DFT results

## orthorhombic LaYScGaC (Pmmm), under biaxial strain of +1.6% in the (001) plane, other dimensions fixed
r²SCAN results
calculated E_gap: 0.00 eV

## Sc6MnAs2 (P-62m)
GGA-PBEsol results
calculated E_gap: 0.00 eV

## tetragonal PbHg4S5 (I4/mmm), at 1 gigapascals
GGA-PBEsol results
DOS near EF (about ±0.2 eV): 0.315 states/eV per atom

## UCdO4 (R-3m), +1.5% biaxial strain in the (0001) plane
HSE06 results
calculated E_gap: 3.53 eV